Simulation summary

When Pt1 S4 Ti1 (No. 10) (on the lattice of HfPtS4) is calculated with PBE+D3(BJ), the direction-averaged hole mass m_h (harmonic mean) is 0.582 m_e.
We ran GGA-PBE on Lu1 O3 Sc1 (No. 156) and found that its direction-averaged hole mass m_h (harmonic mean) is 0.805 m_e.
We ran GFN1-xTB (tight binding) on Al1 B7 N8 (No. 38) (remark: doubtful: it relaxed to a cell whose proportions differ from the given one's by over 8%) and found that its direction-averaged hole mass m_h (harmonic mean) is 2.160 m_e.
We ran GGA-PBEsol on Al1 As6 Ga5 (No. 21) and found that its direction-averaged hole mass m_h (harmonic mean) is 0.068 m_e.
We ran GGA-PBE on Hf1 O6 Ti1 Zr1 (No. 156) and found that its direction-averaged hole mass m_h (harmonic mean) is 0.722 m_e.
We ran DFT-LDA on Mg1 O2 Zn1 (No. 156) (+1.5% biaxial strain in the (0001) plane) and found that its direction-averaged hole mass m_h (harmonic mean) is 1.067 m_e, its E_strained − E_unstrained is 3.025 meV/atom and its avg. in-plane stress (+ = tension) is 2.810 GPa.
When F7 Fe1 Li4 (No. 216) is calculated with GGA-PBE (remark: doubtful), the direction-averaged hole mass m_h (harmonic mean) is 5.545 m_e.
We ran GLLB-SC on B2 N1 P1 (No. 8) and found that its direction-averaged hole mass m_h (harmonic mean) is 0.412 m_e.
When Hf1 O6 Sn1 Zn2 (No. 146) is calculated with GGA-PBE (remark: doubtful), the direction-averaged hole mass m_h (harmonic mean) is 3.089 m_e.
We ran r²SCAN on Ge2 Hf2 O10 Zr1 (No. 160) and found that its direction-averaged hole mass m_h (harmonic mean) is 1.070 m_e.
We ran AM05 on Ge3SiO8 (Cmmm) (+1.5% biaxial strain in the (100) plane, other dimensions held) and found that its direction-averaged hole mass m_h (harmonic mean) is 1.355 m_e.
When LaGaO3 (Imma) (+1.5% uniaxial strain along [001]) is calculated with LDA (VWN) (remark: doubtful), the direction-averaged hole mass m_h (harmonic mean) is 1.548 m_e.